{"compound": "Sb4Se2S", "space_group": "R-3m", "method": "Meep, on r2SCAN+D4", "wire grid polarizer contrast ratio at 248 nm [dB]": 21.6, "wire-grid polarizer transmittance at 248 nm [%]": 52}
{"compound": "Ga7Pb2", "space_group": "P-31m", "method": "Meep, on r2SCAN", "wire grid polarizer contrast ratio at 248 nm [dB]": 17.6, "wire-grid polarizer transmittance at 248 nm [%]": 58}
{"compound": "Hf4ON", "space_group": "P21/c", "method": "Meep, on r2SCAN", "wire grid polarizer contrast ratio at 248 nm [dB]": 29.2, "wire-grid polarizer transmittance at 248 nm [%]": 44}
{"compound": "Mn4FeGa", "space_group": "C2/m", "method": "Meep, on r2SCAN", "wire grid polarizer contrast ratio at 248 nm [dB]": 26.8, "wire-grid polarizer transmittance at 248 nm [%]": 47}